Relaxed structures from a DFT study of the reaction O-H* + Sn(NMe2)4 → O-Sn(NMe2)3* + HNMe2 (first ligand exchange) on hydroxylated wurtzite ZnO(10-10), with 3.0 terminal OH, 3.0 bridging OH and 3.0 H2O per nm²

They can include metastable forms and reference structures, such as a clean host or a free molecule. Learned potentials proposed many of the starting structures, and made any amorphous part.

A slab (C6H49N3O80SnZn64), relaxed in r2SCAN+rVV10 with the first 88 atoms held:
203
Lattice="12.9027 0 0 0 10.3924 0 0 0 32.5" pbc="T T F"
H 1.854 4.167 6.003
H 8.318 4.17 6.008
H 1.847 9.373 6
H 8.319 9.37 6.008
H 6.069 4.037 6.57
H 12.515 4.037 6.569
H 6.075 9.238 6.571
H 12.517 9.236 6.568
O 1.286 4.003 6.761
O 5.088 4.026 6.765
O 7.744 4.007 6.762
O 11.533 4.026 6.764
O 1.282 9.206 6.76
O 5.092 9.226 6.764
O 7.747 9.205 6.763
O 11.533 9.224 6.76
H 4.942 3.122 7.176
H 11.389 3.121 7.174
H 4.946 8.321 7.171
H 11.388 8.32 7.169
H 1.544 2.453 7.562
H 7.999 2.456 7.565
H 1.546 7.647 7.561
H 8.002 7.651 7.565
O 4.84 1.925 8.349
O 11.291 1.925 8.347
Zn 1.596 5.087 8.326
Zn 8.048 5.091 8.327
O 4.841 7.121 8.347
O 11.292 7.121 8.347
Zn 1.595 10.286 8.326
Zn 8.048 10.287 8.33
Zn 4.858 0.016 8.388
Zn 11.307 0.016 8.384
O 1.598 1.899 8.387
O 8.049 1.902 8.389
Zn 4.857 5.212 8.388
Zn 11.308 5.212 8.388
O 1.599 7.095 8.386
O 8.051 7.097 8.39
Zn 3.285 2.573 9.286
Zn 6.37 2.577 9.334
Zn 9.738 2.574 9.289
Zn 12.822 2.575 9.333
O 3.223 4.545 9.29
O 9.675 4.546 9.292
Zn 3.287 7.769 9.285
Zn 6.372 7.772 9.333
Zn 9.739 7.77 9.288
Zn 12.823 7.772 9.332
O 3.223 9.742 9.289
O 9.676 9.742 9.292
O 0.008 4.541 9.365
O 6.46 4.542 9.366
O 0.007 9.737 9.365
O 6.46 9.737 9.367
O 3.217 1.942 11.145
O 9.669 1.943 11.146
O 3.217 7.139 11.144
O 9.669 7.139 11.147
O 0 1.941 11.18
O 6.451 1.942 11.181
Zn 0.002 5.164 11.217
Zn 3.221 5.161 11.169
Zn 6.453 5.164 11.218
Zn 9.673 5.161 11.171
O 0 7.138 11.18
O 6.451 7.138 11.181
Zn 0.001 10.359 11.217
Zn 3.221 10.357 11.169
Zn 6.452 10.36 11.218
Zn 9.673 10.357 11.171
Zn 1.617 2.58 12.08
Zn 4.825 2.575 12.082
Zn 8.068 2.58 12.08
Zn 11.278 2.576 12.082
O 1.624 4.546 12.136
O 4.824 4.545 12.131
O 8.075 4.546 12.136
O 11.277 4.545 12.132
Zn 1.617 7.776 12.079
Zn 4.826 7.771 12.081
Zn 8.068 7.777 12.08
Zn 11.279 7.772 12.082
O 1.623 9.742 12.136
O 4.824 9.74 12.131
O 8.075 9.743 12.136
O 11.276 9.74 12.132
O 11.295 7.145 13.945
O 1.603 7.157 13.946
O 1.602 1.965 13.951
O 4.843 1.966 13.956
O 8.042 1.963 13.955
O 11.296 1.961 13.954
Zn 1.614 5.189 13.989
Zn 4.855 5.181 13.994
Zn 8.057 5.19 13.998
Zn 11.284 5.174 13.991
O 4.847 7.154 13.962
O 8.04 7.158 13.957
Zn 1.61 10.39 13.985
Zn 4.833 10.384 13.977
Zn 8.051 10.381 13.991
Zn 11.297 10.383 13.976
Zn 0.001 2.577 14.916
Zn 3.217 2.587 14.88
Zn 6.445 2.607 14.909
Zn 9.669 2.596 14.861
O 0.004 4.552 14.915
O 3.229 4.558 14.905
O 9.665 4.564 14.929
Zn 3.217 7.783 14.872
Zn 6.446 7.758 14.942
Zn 9.675 7.759 14.867
Zn 12.898 7.777 14.898
O 6.438 9.736 14.906
O 9.678 9.732 14.869
O 0.005 9.754 14.915
O 3.219 9.756 14.905
O 6.461 4.584 14.981
Zn 6.332 0.02 16.742
Zn 9.776 0.002 16.698
O 3.206 1.966 16.729
O 9.683 1.963 16.702
Zn 3.307 5.197 16.749
O 9.663 7.123 16.715
O 3.204 7.162 16.719
Zn 3.285 0.002 16.751
O 0.005 1.952 16.788
O 6.416 1.989 16.782
Zn 9.73 5.161 16.804
Zn 12.834 5.194 16.767
O 12.88 7.162 16.761
Zn 12.842 10.373 16.775
Zn 6.425 5.17 16.878
O 6.466 7.155 16.854
O 8.049 9.795 17.544
Zn 8.074 2.466 17.713
Zn 11.28 2.61 17.698
Zn 4.798 2.653 17.71
O 1.618 4.518 17.678
O 11.302 4.515 17.725
Zn 1.591 7.697 17.735
Zn 4.796 7.839 17.71
Zn 8.107 7.797 17.674
Zn 11.244 7.824 17.724
O 1.615 9.708 17.695
O 4.821 9.747 17.733
O 11.283 9.733 17.71
Zn 1.616 2.517 17.767
O 8.094 4.473 17.802
O 4.825 4.562 17.769
H 8.12 10.319 18.394
H 1.649 5.08 18.5
H 1.66 10.256 18.522
H 8.208 4.687 18.804
H 11.182 0.495 18.859
H 4.727 0.553 18.91
H 11.365 5.724 18.854
H 4.63 5.782 18.95
O 8.379 1.328 19.258
O 1.927 1.437 19.333
O 11.025 1.391 19.3
O 4.583 1.454 19.328
O 1.846 6.616 19.309
O 11.247 6.625 19.281
O 4.456 6.689 19.335
H 10.037 1.385 19.466
H 3.601 1.465 19.523
H 3.464 6.693 19.504
O 8.751 7.726 19.501
H 7.802 1.46 20.013
H 6.836 6.433 20.046
H 1.206 6.745 20.015
H 1.36 1.609 20.09
H 8.259 8.256 20.142
H 6.237 4.808 20.379
H 11.231 3.634 20.515
H 12.721 4.584 20.52
N 8.328 4.99 20.465
C 6.986 5.555 20.666
Sn 9.857 6.404 20.788
H 10.205 9.421 21.046
H 7.578 3.15 21.123
H 9.349 3.236 21.092
C 11.903 4.201 21.16
C 8.443 3.797 21.311
H 6.788 5.836 21.71
H 12.353 3.491 21.869
N 11.206 5.25 21.88
H 0.06 6.478 21.974
C 10.005 9.143 22.084
N 9.348 7.85 22.157
H 8.442 4.035 22.382
H 9.36 9.922 22.517
C 12.169 6.047 22.616
H 10.961 9.178 22.633
H 11.682 6.869 23.14
H 12.677 5.426 23.367
C 9.069 7.453 23.522
H 8.641 6.449 23.555
H 8.34 8.141 23.97
H 9.957 7.455 24.175

A slab (C6H49N3O80SnZn64), relaxed in r2SCAN+rVV10 with the first 88 atoms held:
203
Lattice="12.9027 0 0 0 10.3924 0 0 0 32.5" pbc="T T F"
H 1.854 4.167 6.003
H 8.318 4.17 6.008
H 1.847 9.373 6
H 8.319 9.37 6.008
H 6.069 4.037 6.57
H 12.515 4.037 6.569
H 6.075 9.238 6.571
H 12.517 9.236 6.568
O 1.286 4.003 6.761
O 5.088 4.026 6.765
O 7.744 4.007 6.762
O 11.533 4.026 6.764
O 1.282 9.206 6.76
O 5.092 9.226 6.764
O 7.747 9.205 6.763
O 11.533 9.224 6.76
H 4.942 3.122 7.176
H 11.389 3.121 7.174
H 4.946 8.321 7.171
H 11.388 8.32 7.169
H 1.544 2.453 7.562
H 7.999 2.456 7.565
H 1.546 7.647 7.561
H 8.002 7.651 7.565
O 4.84 1.925 8.349
O 11.291 1.925 8.347
Zn 1.596 5.087 8.326
Zn 8.048 5.091 8.327
O 4.841 7.121 8.347
O 11.292 7.121 8.347
Zn 1.595 10.286 8.326
Zn 8.048 10.287 8.33
Zn 4.858 0.016 8.388
Zn 11.307 0.016 8.384
O 1.598 1.899 8.387
O 8.049 1.902 8.389
Zn 4.857 5.212 8.388
Zn 11.308 5.212 8.388
O 1.599 7.095 8.386
O 8.051 7.097 8.39
Zn 3.285 2.573 9.286
Zn 6.37 2.577 9.334
Zn 9.738 2.574 9.289
Zn 12.822 2.575 9.333
O 3.223 4.545 9.29
O 9.675 4.546 9.292
Zn 3.287 7.769 9.285
Zn 6.372 7.772 9.333
Zn 9.739 7.77 9.288
Zn 12.823 7.772 9.332
O 3.223 9.742 9.289
O 9.676 9.742 9.292
O 0.008 4.541 9.365
O 6.46 4.542 9.366
O 0.007 9.737 9.365
O 6.46 9.737 9.367
O 3.217 1.942 11.145
O 9.669 1.943 11.146
O 3.217 7.139 11.144
O 9.669 7.139 11.147
O 0 1.941 11.18
O 6.451 1.942 11.181
Zn 0.002 5.164 11.217
Zn 3.221 5.161 11.169
Zn 6.453 5.164 11.218
Zn 9.673 5.161 11.171
O 0 7.138 11.18
O 6.451 7.138 11.181
Zn 0.001 10.359 11.217
Zn 3.221 10.357 11.169
Zn 6.452 10.36 11.218
Zn 9.673 10.357 11.171
Zn 1.617 2.58 12.08
Zn 4.825 2.575 12.082
Zn 8.068 2.58 12.08
Zn 11.278 2.576 12.082
O 1.624 4.546 12.136
O 4.824 4.545 12.131
O 8.075 4.546 12.136
O 11.277 4.545 12.132
Zn 1.617 7.776 12.079
Zn 4.826 7.771 12.081
Zn 8.068 7.777 12.08
Zn 11.279 7.772 12.082
O 1.623 9.742 12.136
O 4.824 9.74 12.131
O 8.075 9.743 12.136
O 11.276 9.74 12.132
O 1.597 1.963 13.953
O 4.845 1.962 13.959
O 8.049 1.963 13.954
O 11.288 1.959 13.958
Zn 1.606 5.193 13.983
Zn 4.847 5.179 13.985
Zn 8.061 5.193 13.989
Zn 11.285 5.185 13.98
O 1.598 7.161 13.952
O 4.85 7.152 13.956
O 8.048 7.162 13.956
O 11.291 7.158 13.96
Zn 1.609 10.388 13.987
Zn 4.847 10.382 13.983
Zn 8.058 10.387 13.99
Zn 11.288 10.379 13.984
Zn 3.218 2.583 14.876
Zn 6.451 2.581 14.923
Zn 9.665 2.583 14.881
Zn 12.897 2.579 14.91
O 3.218 4.554 14.889
O 6.46 4.559 14.93
O 9.672 4.557 14.91
O 12.901 4.556 14.917
Zn 3.224 7.783 14.861
Zn 6.448 7.774 14.93
Zn 9.665 7.783 14.88
Zn 12.901 7.78 14.909
O 0.001 9.756 14.927
O 3.223 9.753 14.898
O 6.454 9.753 14.931
O 9.671 9.756 14.91
O 3.205 1.947 16.72
O 9.656 1.967 16.733
Zn 3.302 5.201 16.728
O 3.213 7.161 16.708
O 9.664 7.158 16.729
Zn 3.307 10.378 16.745
Zn 9.746 0.001 16.757
O 6.452 1.953 16.796
O 12.888 1.968 16.79
Zn 6.389 5.201 16.789
Zn 9.748 5.194 16.755
Zn 12.822 5.188 16.764
O 0.004 7.159 16.791
O 6.446 7.171 16.81
Zn 6.386 10.371 16.794
Zn 12.828 10.389 16.783
Zn 4.814 2.614 17.696
Zn 11.261 2.636 17.707
O 1.616 4.502 17.663
O 4.827 4.513 17.674
O 8.071 4.524 17.709
O 11.288 4.547 17.736
Zn 1.646 7.716 17.716
Zn 11.271 7.837 17.689
O 1.616 9.716 17.688
O 4.831 9.733 17.742
O 8.073 9.714 17.707
O 11.283 9.743 17.736
Zn 1.617 2.49 17.752
Zn 8.064 2.512 17.775
Zn 8.073 7.704 17.778
Zn 4.8 7.823 17.761
H 1.636 5.018 18.497
H 8.132 5.064 18.538
H 1.669 10.261 18.517
H 8.119 10.269 18.531
H 4.709 5.706 18.811
H 4.722 0.535 18.92
H 11.181 0.549 18.922
H 11.218 5.735 18.893
O 1.916 1.431 19.332
O 4.578 1.442 19.325
O 8.381 1.436 19.341
O 11.035 1.453 19.33
O 4.561 6.589 19.253
O 11.104 6.641 19.317
O 8.457 6.656 19.349
O 1.762 6.682 19.377
H 3.598 1.457 19.529
H 10.052 1.465 19.526
H 10.123 6.669 19.529
H 0.927 6.693 19.865
H 1.322 1.579 20.073
H 7.816 1.609 20.099
H 7.928 6.841 20.129
H 3.305 9.398 20.057
H 5.967 3.589 20.315
H 6.244 5.338 20.269
H 0.339 4.616 20.615
H 5.578 8.672 20.842
C 5.931 4.517 20.911
Sn 3.354 6.259 20.937
H 1.793 3.668 21.005
H 1.901 8.978 21.062
C 2.973 9.192 21.091
C 1.062 4.371 21.418
N 4.62 4.755 21.47
H 6.674 4.41 21.718
N 3.703 8.11 21.726
H 3.113 10.121 21.658
H 0.061 6.865 21.758
C 5.118 8.433 21.819
H 4.166 2.733 21.919
N 1.733 5.523 21.981
H 0.491 3.843 22.194
H 5.67 7.6 22.262
C 4.247 3.716 22.408
C 0.793 6.494 22.503
H 5.257 9.309 22.464
H 3.299 3.955 22.886
H 1.326 7.35 22.919
H 5.01 3.623 23.195
H 0.2 6.042 23.31

A slab (C6H49N3O80SnZn64), relaxed in r2SCAN+rVV10 with the first 88 atoms held:
203
Lattice="12.9027 0 0 0 10.3924 0 0 0 32.5" pbc="T T F"
H 1.854 4.167 6.003
H 8.318 4.17 6.008
H 1.847 9.373 6
H 8.319 9.37 6.008
H 6.069 4.037 6.57
H 12.515 4.037 6.569
H 6.075 9.238 6.571
H 12.517 9.236 6.568
O 1.286 4.003 6.761
O 5.088 4.026 6.765
O 7.744 4.007 6.762
O 11.533 4.026 6.764
O 1.282 9.206 6.76
O 5.092 9.226 6.764
O 7.747 9.205 6.763
O 11.533 9.224 6.76
H 4.942 3.122 7.176
H 11.389 3.121 7.174
H 4.946 8.321 7.171
H 11.388 8.32 7.169
H 1.544 2.453 7.562
H 7.999 2.456 7.565
H 1.546 7.647 7.561
H 8.002 7.651 7.565
O 4.84 1.925 8.349
O 11.291 1.925 8.347
Zn 1.596 5.087 8.326
Zn 8.048 5.091 8.327
O 4.841 7.121 8.347
O 11.292 7.121 8.347
Zn 1.595 10.286 8.326
Zn 8.048 10.287 8.33
Zn 4.858 0.016 8.388
Zn 11.307 0.016 8.384
O 1.598 1.899 8.387
O 8.049 1.902 8.389
Zn 4.857 5.212 8.388
Zn 11.308 5.212 8.388
O 1.599 7.095 8.386
O 8.051 7.097 8.39
Zn 3.285 2.573 9.286
Zn 6.37 2.577 9.334
Zn 9.738 2.574 9.289
Zn 12.822 2.575 9.333
O 3.223 4.545 9.29
O 9.675 4.546 9.292
Zn 3.287 7.769 9.285
Zn 6.372 7.772 9.333
Zn 9.739 7.77 9.288
Zn 12.823 7.772 9.332
O 3.223 9.742 9.289
O 9.676 9.742 9.292
O 0.008 4.541 9.365
O 6.46 4.542 9.366
O 0.007 9.737 9.365
O 6.46 9.737 9.367
O 3.217 1.942 11.145
O 9.669 1.943 11.146
O 3.217 7.139 11.144
O 9.669 7.139 11.147
O 0 1.941 11.18
O 6.451 1.942 11.181
Zn 0.002 5.164 11.217
Zn 3.221 5.161 11.169
Zn 6.453 5.164 11.218
Zn 9.673 5.161 11.171
O 0 7.138 11.18
O 6.451 7.138 11.181
Zn 0.001 10.359 11.217
Zn 3.221 10.357 11.169
Zn 6.452 10.36 11.218
Zn 9.673 10.357 11.171
Zn 1.617 2.58 12.08
Zn 4.825 2.575 12.082
Zn 8.068 2.58 12.08
Zn 11.278 2.576 12.082
O 1.624 4.546 12.136
O 4.824 4.545 12.131
O 8.075 4.546 12.136
O 11.277 4.545 12.132
Zn 1.617 7.776 12.079
Zn 4.826 7.771 12.081
Zn 8.068 7.777 12.08
Zn 11.279 7.772 12.082
O 1.623 9.742 12.136
O 4.824 9.74 12.131
O 8.075 9.743 12.136
O 11.276 9.74 12.132
O 1.595 1.963 13.952
O 4.844 1.961 13.957
O 8.049 1.963 13.953
O 11.289 1.959 13.957
Zn 1.606 5.194 13.984
Zn 4.847 5.18 13.984
Zn 8.062 5.192 13.989
Zn 11.286 5.186 13.981
O 1.597 7.162 13.954
O 4.847 7.153 13.954
O 8.052 7.161 13.953
O 11.295 7.159 13.96
Zn 1.607 10.387 13.989
Zn 4.843 10.382 13.984
Zn 8.059 10.387 13.991
Zn 11.289 10.379 13.986
Zn 3.218 2.583 14.873
Zn 6.45 2.579 14.922
Zn 9.665 2.583 14.881
Zn 12.896 2.581 14.91
O 3.218 4.555 14.888
O 6.46 4.556 14.925
O 9.673 4.557 14.91
O 12.901 4.559 14.92
Zn 3.225 7.783 14.866
Zn 6.45 7.777 14.919
Zn 9.667 7.781 14.882
Zn 12.901 7.778 14.918
O 0.001 9.755 14.931
O 3.221 9.753 14.901
O 6.453 9.755 14.929
O 9.672 9.754 14.91
O 3.206 1.949 16.718
O 9.656 1.964 16.732
Zn 3.309 5.201 16.726
O 3.22 7.162 16.715
O 9.667 7.157 16.73
Zn 3.305 10.381 16.748
O 6.45 1.953 16.795
O 12.888 1.967 16.789
Zn 6.392 5.2 16.782
Zn 9.748 5.193 16.756
Zn 12.819 5.191 16.77
O 0.006 7.163 16.805
O 6.451 7.169 16.792
Zn 6.383 10.372 16.793
Zn 9.746 10.391 16.757
Zn 12.827 10.388 16.788
Zn 1.618 2.497 17.745
Zn 4.814 2.614 17.698
Zn 11.26 2.634 17.705
O 1.618 4.51 17.658
O 4.831 4.514 17.675
O 8.07 4.519 17.703
O 11.286 4.545 17.739
Zn 1.651 7.714 17.724
Zn 11.267 7.834 17.705
O 1.616 9.717 17.699
O 4.829 9.735 17.743
O 8.07 9.71 17.704
O 11.282 9.741 17.739
Zn 8.064 2.509 17.772
Zn 8.069 7.7 17.77
Zn 4.815 7.824 17.754
H 1.656 5.028 18.491
H 8.124 5.067 18.529
H 1.662 10.259 18.528
H 8.117 10.263 18.529
H 4.761 5.709 18.81
H 4.714 0.539 18.927
H 11.18 0.55 18.926
H 11.195 5.738 18.911
O 4.57 1.447 19.328
O 8.378 1.433 19.339
O 1.919 1.463 19.336
O 11.032 1.455 19.331
O 4.666 6.596 19.26
O 8.414 6.637 19.34
O 11.064 6.642 19.328
O 1.849 6.664 19.372
H 3.587 1.471 19.522
H 10.049 1.466 19.525
H 10.082 6.662 19.53
H 1.116 6.736 20.01
H 1.355 1.644 20.093
H 7.814 1.606 20.098
H 7.851 6.812 20.098
H 3.07 9.561 20.198
H 6.199 5.157 20.264
H 5.877 3.431 20.502
H 5.501 8.931 20.521
H 1.014 4.422 20.638
Sn 3.398 6.359 20.909
C 5.842 4.422 20.983
C 2.933 9.259 21.252
N 4.506 4.739 21.439
H 1.893 8.949 21.385
C 5.224 8.611 21.542
C 0.835 4.791 21.653
H 12.663 5.007 21.739
N 3.837 8.202 21.667
H 6.549 4.399 21.828
H 5.888 7.792 21.833
N 1.619 5.98 21.926
H 3.096 10.159 21.86
H 3.996 2.793 22.083
H 5.424 9.457 22.212
H 1.05 3.958 22.344
C 4.055 3.823 22.463
H 3.072 4.109 22.831
H 4.745 3.815 23.321
C 1.495 6.398 23.308
H 0.452 6.66 23.533
H 2.115 7.276 23.495
H 1.792 5.613 24.025

A slab (C6H49N3O80SnZn64), relaxed in r2SCAN+rVV10 with the first 88 atoms held:
203
Lattice="12.9027 0 0 0 10.3924 0 0 0 32.5" pbc="T T F"
H 1.854 4.167 6.003
H 8.318 4.17 6.008
H 1.847 9.373 6
H 8.319 9.37 6.009
H 6.069 4.037 6.57
H 12.515 4.037 6.569
H 6.075 9.238 6.571
H 12.516 9.236 6.568
O 1.286 4.004 6.761
O 5.088 4.026 6.765
O 7.744 4.007 6.762
O 11.533 4.026 6.764
O 1.282 9.206 6.76
O 5.092 9.226 6.764
O 7.748 9.205 6.763
O 11.533 9.224 6.76
H 4.942 3.122 7.176
H 11.389 3.121 7.174
H 4.946 8.321 7.171
H 11.388 8.32 7.169
H 1.544 2.453 7.562
H 7.999 2.456 7.565
H 1.546 7.647 7.561
H 8.002 7.651 7.565
O 4.84 1.925 8.349
O 11.291 1.925 8.347
Zn 1.596 5.087 8.326
Zn 8.048 5.091 8.327
O 4.842 7.121 8.347
O 11.292 7.121 8.347
Zn 1.596 10.286 8.326
Zn 8.048 10.287 8.33
Zn 4.858 0.016 8.388
Zn 11.308 0.016 8.384
O 1.598 1.9 8.387
O 8.049 1.902 8.39
Zn 4.858 5.212 8.388
Zn 11.308 5.212 8.388
O 1.599 7.095 8.386
O 8.051 7.097 8.39
Zn 3.285 2.573 9.286
Zn 6.37 2.577 9.334
Zn 9.738 2.574 9.288
Zn 12.822 2.575 9.333
O 3.223 4.545 9.29
O 9.675 4.546 9.292
Zn 3.287 7.769 9.285
Zn 6.372 7.772 9.333
Zn 9.739 7.77 9.288
Zn 12.823 7.772 9.332
O 3.223 9.742 9.289
O 9.676 9.742 9.292
O 0.008 4.541 9.365
O 6.46 4.542 9.366
O 0.007 9.737 9.365
O 6.46 9.737 9.367
O 3.217 1.942 11.145
O 9.669 1.943 11.146
O 3.217 7.139 11.144
O 9.669 7.139 11.147
O 0 1.941 11.18
O 6.451 1.942 11.182
Zn 0.002 5.164 11.217
Zn 3.221 5.161 11.169
Zn 6.453 5.164 11.218
Zn 9.673 5.161 11.171
O 0 7.138 11.18
O 6.451 7.138 11.181
Zn 0.001 10.359 11.217
Zn 3.221 10.357 11.169
Zn 6.452 10.36 11.218
Zn 9.673 10.357 11.171
Zn 1.617 2.58 12.08
Zn 4.825 2.576 12.082
Zn 8.068 2.58 12.08
Zn 11.278 2.576 12.082
O 1.624 4.546 12.136
O 4.824 4.545 12.131
O 8.075 4.546 12.136
O 11.277 4.545 12.132
Zn 1.617 7.776 12.079
Zn 4.826 7.771 12.081
Zn 8.068 7.777 12.08
Zn 11.279 7.772 12.082
O 1.624 9.742 12.136
O 4.824 9.74 12.131
O 8.075 9.743 12.136
O 11.276 9.74 12.132
O 4.842 7.146 13.944
O 8.056 7.158 13.946
O 1.591 1.963 13.956
O 4.842 1.963 13.956
O 8.052 1.966 13.953
O 11.294 1.967 13.958
Zn 1.605 5.19 13.997
Zn 4.833 5.175 13.99
Zn 8.065 5.19 13.989
Zn 11.307 5.182 13.995
O 1.588 7.158 13.957
O 11.301 7.154 13.965
Zn 1.599 10.381 13.989
Zn 4.847 10.385 13.974
Zn 8.061 10.391 13.985
Zn 11.281 10.385 13.977
Zn 3.216 2.595 14.866
Zn 6.451 2.577 14.919
Zn 9.668 2.588 14.88
Zn 12.897 2.607 14.911
O 3.214 4.562 14.924
O 6.455 4.551 14.914
O 9.68 4.559 14.906
Zn 3.222 7.76 14.867
Zn 6.447 7.78 14.892
Zn 9.67 7.782 14.874
Zn 12.899 7.756 14.948
O 3.228 9.734 14.865
O 12.887 9.734 14.899
O 6.455 9.758 14.918
O 9.668 9.756 14.905
O 0.01 4.584 14.981
Zn 3.322 0.009 16.69
Zn 12.778 0.021 16.732
O 3.227 1.971 16.713
O 9.656 1.966 16.728
O 3.212 7.12 16.713
O 9.658 7.163 16.723
Zn 9.732 0.001 16.751
O 6.452 1.955 16.794
O 12.871 1.99 16.785
Zn 3.271 5.159 16.797
Zn 6.386 5.198 16.762
Zn 9.759 5.198 16.75
O 6.433 7.166 16.752
Zn 6.387 10.375 16.778
Zn 12.881 5.167 16.88
O 0.021 7.153 16.863
O 1.596 9.793 17.522
Zn 1.619 2.479 17.728
Zn 4.827 2.618 17.706
Zn 11.248 2.652 17.71
O 4.849 4.524 17.724
O 8.067 4.52 17.679
Zn 8.043 7.695 17.738
Zn 1.657 7.796 17.686
Zn 4.795 7.828 17.709
Zn 11.251 7.837 17.717
O 4.823 9.739 17.714
O 8.063 9.707 17.697
O 11.27 9.745 17.728
Zn 8.068 2.521 17.769
O 1.644 4.482 17.807
O 11.277 4.561 17.769
H 1.648 10.349 18.36
H 8.102 5.092 18.497
H 8.11 10.255 18.524
H 1.779 4.785 18.804
H 4.912 5.723 18.809
H 4.728 0.503 18.865
H 11.181 0.547 18.901
H 11.081 5.779 18.952
O 1.896 1.275 19.246
O 4.57 1.397 19.309
O 8.385 1.439 19.331
O 11.04 1.447 19.324
O 4.865 6.622 19.262
O 8.291 6.605 19.308
O 10.906 6.685 19.339
H 3.589 1.384 19.484
H 10.058 1.461 19.52
H 9.916 6.687 19.509
O 2.335 7.817 19.514
H 2.392 8.727 19.824
H 1.284 1.366 19.98
H 7.629 6.715 19.998
H 7.829 1.616 20.094
H 5.956 4.626 20.211
H 0.412 6.605 20.221
H 12.753 4.934 20.372
N 1.943 5.153 20.37
C 0.604 5.655 20.711
H 1.334 3.203 20.814
H 3.095 3.422 20.777
Sn 3.516 6.507 20.79
C 2.152 3.884 21.071
H 5.341 3.344 21.271
C 5.738 4.376 21.251
H 6.698 4.353 21.792
H 0.468 5.786 21.793
H 1.344 8.487 21.84
H 2.512 9.831 21.768
N 4.844 5.338 21.851
H 2.147 3.998 22.162
N 3.328 7.912 22.245
C 2.258 8.884 22.283
H 4.879 9.339 22.53
H 5.315 7.647 22.856
C 4.513 8.381 22.936
C 4.561 5.002 23.228
H 4.158 3.981 23.344
H 2.032 9.149 23.324
H 3.842 5.702 23.66
H 5.478 5.048 23.837
H 4.3 8.541 24.002
